Computed values

* TiP-type HfP, r2SCAN-relaxed structure: PBEsol + Boltzmann transport with a constant mean free path (remark: the same calculation in r2SCAN missed its lab check) ordinary low-field Hall coefficient RH for B ∥ a at 295 K (negative for electrons) -12.0 ×10⁻¹⁰ m³/C, weak-field ordinary Hall constant at 295 K for a c-axis field (positive if hole-like) -7.27 ×10⁻¹⁰ m³/C, direction-averaged initial slope dρ_H/dB of the ordinary Hall resistivity at 295 K (negative if electron-like) -10.4 ×10⁻¹⁰ m³/C
* monoclinic HfO2, Nb–H defect pair (Nb_Hf–H_i), charge +1, C1 symmetry, atom: the defect's H, with 1 O and 1 Nb as neighbours: r²SCAN O–H–Nb bond angle 66 degrees, H···O distance to the nearest acceptor that the O–H bond points toward 1.92 Å, O···O distance to the nearest acceptor that the O–H bond points toward 2.59 Å, angle at H between the donor O and the nearest acceptor (O) that the O-H group faces 123 degrees
* Rh(111) (clean surface), C atom (in C2H5; bonded to 3 H and C) of reacted ZnEt2 (split into C2H5Zn (on Rh) and C2H5 (on Rh)), surface concentration Γ = 1.01 nm⁻²: PBEsol ΔSCF on r2SCAN+rVV10 geometries (remark: not checked against measurements; other products may be lower) ΔEB(C 1s) relative to C bonded to 3 H and C in ZnEt2(g), after adding the adsorbate-free surface's work function Φ -1.05 eV
* PF2O(ads) → PF2(ads) + O(ads) on the Ru(0001) surface: r2SCAN+rVV10//rev-vdW-DF2 (remark: the same calculation in rev-vdW-DF2 missed its lab check) Ea from the adsorbed reactant 1.25 eV
* simulation model 2 of a non-crystalline SiO2 layer over non-crystalline InGaZnO4, O atom (bonded to 1 H at 0.98 Å and 1 Si at 1.66 Å with an angle of 114°; bonded to the added H; 0.5 Å into the amorphous InGaZnO4 from the interface) at an O vacancy with added H (charge +3; 0.4 Å into the amorphous InGaZnO4 from the interface) in a stack: PBEsol ΔSCF on HSE06 geometries (remark: atoms' shifts narrowly missed their lab check; one small model of the interface; includes a wider rearrangement of the stack; atoms move off their sites; the passivant doesn't stay bonded at the defect) O 1s core-level shift relative to the same atom in the defect-free structure 2.58 eV, O 1s core-level shift in the initial-state approximation, with respect to the same atom in the absence of the defect 1.93 eV, ΔEB^final(O 1s), screening term only, vs. the same atom without the defect 0.65 eV
* m-phase Hf0.5Zr0.5O2 (P21/c) containing yttrium at 6.25% and tantalum at 6.25% of all cations, -2% biaxial strain relative to the polar phase's (001) plane, lowest-energy orientation for this phase, one Hf14Zr14Y2Ta2O64 SQS cell: r²SCAN (remark: not checked against measurements) mean static dielectric constant at fixed strain 18.4, out-of-plane static permittivity at fixed strain, long axis along the film normal and twofold axis in plane 15.6, direction-averaged optical permittivity 4.74, lowest principal static dielectric constant at constant strain 15.3, ε2^S (static, ε1^S ≤ ε2^S ≤ ε3^S, principal values) 19.6, ε_max^S (static, largest principal value) 20.3
* amorphous In-Ga-Zn-O (In:Ga:Zn = 5:1:6), Zn atom (bonded to 4 O at 1.95 to 2.00 Å) (the higher in coupling of 2 such), non-defective cell, melt-quench realization 1: LAK on r2SCAN geometries (remark: such values missed their lab check; a learned potential made the glass) QCC C_Q for Zn-67 12.4 MHz
* tetragonal (P42/nmc) HfO2 with Al on 6.25% of the cation sites, Ce on 3.12% of the cation sites and compensating vacancies on 1.56% of the O sites, stress-free, one quasi-random Hf29Al2CeO63 cell: GGA-PBEsol (remark: not checked against measurements; the tetragonal cell is distorted, and is tetragonal only on average) calculated bandgap energy (counting any defect levels) 2.14 eV